Computed values

Crystal	Symmetry	Case	Theory	Result	experimental value
Cd3B2Pb3C2	P-6m2	-	PBE	a-axis lattice constant 3.982 Å; c lattice constant 14.59 Å; ρ 8.325 g/cm³; avg. NN distance r_NN 2.430 Å; shortest bond length from Pb to its first coordination sphere 2.299 Å; longest Pb bond length in the first coordination shell 2.591 Å	-
ZrTi6N7 (zirconium titanium nitride)	C2/m	+1.6% (001) biaxial strain	r²SCAN	a-axis lattice constant 13.48 Å; b lattice parameter 3.082 Å; c lattice constant 7.401 Å; ρ 5.570 g/cm³; avg. NN distance r_NN 2.120 Å; shortest bond length from Ti to its first coordination sphere 2.082 Å	-
tetragonal SrC2	I4/mmm	+1.5% uniaxial strain along [110]	PBE	a-axis lattice constant 4.143 Å; c lattice constant 6.799 Å; ρ 3.178 g/cm³; avg. NN distance r_NN 1.764 Å; shortest bond length from C to its first coordination sphere 1.262 Å; longest C bond length in the first coordination shell 1.262 Å	unstrained SrC2 (tetragonal, CaC2 type, I4/mmm): a = 4.121, c = 6.755 Å; unstrained SrC2 (tetragonal, I4/mmm): density = 3.2 g/cm³
ordered Zr0.25Ti0.75Si	Pm	-	PBEsol	a-axis lattice constant 5.056 Å; b lattice parameter 3.661 Å; c lattice constant 6.596 Å; ρ 4.722 g/cm³; avg. NN distance r_NN 2.498 Å; cell angle beta (conventional cell) 90.67 degrees	-